Simulation summary

When Cs2LiYBr6 (Fm-3m) is measured, the band gap is 5.7 eV. Calculations on elpasolite cesium lithium yttrium bromide with HSE06 yield a calculated energy gap of 5.4 eV.
Calculations on magnesium zinc sulfide (Mg₄ZnS₅) (R3m, No. 160) (on the lattice of Mg4ZnSe5) with HSE06 yield a calculated energy gap of 3.2 eV.
With SevenNet-0+D3(BJ) (machine-learned potential), we obtain for gallium sulfide (Ga₂S₅) (C2/m, No. 12) a bulk modulus B of 31 GPa.
Calculations on intermetallic CrIr₅ (Cmmm, No. 65) with GGA-PBEsol yield a minimum optical phonon frequency ω_min at the Γ point (imaginary modes negative) of 118.0 1/cm.
Calculations on KLa2NbO6 (C2/m) with optB88-vdW yield a calculated energy gap of 3.8 eV.
Calculations on LaCuOS (lanthanum copper oxysulfide) (Cmme, No. 67) with r²SCAN (remark: without LO-TO splitting) yield an ω_max(Γ) of 473 1/cm.
Calculations on intermetallic SrAu₂ZnSn (I4̄m2, No. 119) with GGA-PBEsol yield a near-Fermi-level density of states (DOS, window half-width ≈ 0.2 eV) of 0.502 states/eV per atom, an isotropic shear modulus μ (Hill approximation) of 16.19 GPa, a modulus of elasticity (Hill average) of 45.21 GPa, a C11 of 87.44 GPa, a C12 of 53.25 GPa and a C13 of 74.38 GPa.
With PET-MAD-S 1.6 (machine-learned potential), we obtain for half-Heusler LiAlSn a bulk modulus B of 50 GPa.
With v2-sregTM, we obtain for Gd2MnFe2 (Immm) (at 7.5 GPa) a magnetic moment of 2.6 μB/atom.
With PET-OMat-S (machine-learned potential), we obtain for tin carbide (Sn₁₃C) (I4̄m2, No. 119) a V/N of 33 A^3/atom.
With HSE06, we obtain for lutetium hafnium nitride (Lu₂HfN₃) (P3̄m1, No. 164) a V/N of 13 A^3/atom.
With LDA, we obtain for ZnGePAs (R3m, No. 160) (remark: doubtful: it includes the strain energy of another functional's geometry) a formation energy of -0.1 eV per atom.